Simulation summary

ZrIrCuIn (space group F-43m, No. 216)
functional: HSE06
calculated band gap: 0.00 eV

B2NP (space group P-4m2, No. 115), at 2 GPa
functional: r²SCAN-L
calculated band gap: 1.47 eV

VMo2N3 (space group R32, No. 155)
functional: OFR2
calculated band gap: 0.00 eV

CdPb3Sn2S6 (space group Pm, No. 6), at 6 GPa
functional: BLYP
calculated band gap: 0.17 eV

AuPd2In (space group I4/mmm, No. 139)
functional: HSE06
calculated band gap: 0.00 eV

IrSbAs (space group P21/c)
functional: HSE03
calculated band gap: 1.12 eV
measured: IrSbAs (phase not stated): band gap = 0.4 eV (ceramic, thermal gap, approximate, from data up to 800 K, resistivity vs temperature)

stannous iodide (space group P3m1, No. 156), +3.38% shear strain between [0001] and [1-100]
functional: HSE06
calculated band gap: 2.32 eV
measured: unstrained SnI2 (C2/m): band gap = 2.4 eV

KRb3Pd2H4 (space group Amm2), -2.4% uniaxial strain along [010]
functional: PBEsol
calculated band gap: 0.89 eV

caesium orthovanadate (space group Imm2, No. 44), on the lattice of Tl3VO4
functional: HSE06
calculated band gap: 5.54 eV

In4GaSb5 (space group Imm2)
functional: HSE06
calculated band gap: 0.28 eV
measured: Ga0.2In0.8Sb (alloy, F-43m): band gap = 0.23 eV (polycrystal, 300 K, electrical and optical)

MgZnPbSnS4 (space group P2/m, No. 10)
functional: HSE06
calculated band gap: 0.41 eV

InAlO3 (space group Pm-3m, No. 221)
functional: HSE06
calculated band gap: 0.00 eV